Relaxed structures from a DFT study of the aqueous cleavage of the In-As bond of In(OH)2(H2O)-AsH2 (a cluster model of InAs) by water (helped by NH3); 3 further explicit waters

They can include metastable forms and fragments. Learned potentials proposed many of the starting structures.

An intermediate (1 As, 17 H, 1 In, 1 N and 7 O atoms, singlet), relaxed in B3LYP-D4 in a continuum of water:
27
pbc="F F F"
O 0.614 -0.846 -0.882
In 0.764 0.268 0.936
O -0.967 -1.373 1.616
O -1.039 2.512 -1.655
As 2.247 -0.342 2.982
O -2.948 0.039 0.292
N 2 1.885 -0.237
O -0.873 1.618 0.908
O 0.018 -3.315 -0.13
O -1.615 -0.241 -2.169
H 1.391 -0.694 -1.442
H -0.721 -2.194 1.131
H 0.347 -2.443 -0.498
H -0.973 2.297 -0.689
H 3.538 -0.087 2.207
H 2.235 -1.823 2.609
H -2.672 -0.15 -0.631
H -2.292 0.735 0.571
H 1.422 2.271 -0.99
H 2.28 2.665 0.362
H -1.269 1.647 -2.048
H -0.861 2.207 1.676
H 2.852 1.511 -0.662
H 0.803 -3.751 0.233
H -1.784 -1.041 1.171
H -1.747 -0.836 -2.922
H -0.751 -0.52 -1.738
